{"formula": "Be2SbI", "sg": "I-42d", "xc": "G0W0 with spin-orbit coupling", "calculated bandgap energy [eV]": 2.65}